[r²SCAN ΔSCF on r²SCAN+rVV10 geometries] hydroxylated monoclinic HfO2(-111), with 2.3 terminal OH and 2.3 bridging OH per nm², surface Hf atom (bonded to 6 O, and to O of the adsorbate; 1.8 Å below the adsorbate-free surface's top heavy atom; one of 2 alike) beside the adsorbed product of the step O-H* + SiPh(OMe)3 → O-SiPh(OMe)2* + MeOH, coverage 0.76 per nm² (remark: its lab check passed, but had no case like this; its calibration, in a metal, may not carry over; the product may have lower forms; less sure for a transition metal in a compound): Hf 4f7/2 binding energy (referenced to the vacuum level of the adsorbate-free surface, calibrated to one measured line) = 21.38 eV